DFT results

Crystal & Space group & System & Theory & Computed electronic band gap [eV] \\
\hline
ordered MgS$_{0.5}$Se$_{0.5}$ & P-4m2 & -1.6% uniaxial strain along [001] & PBE0 & 4.55 \\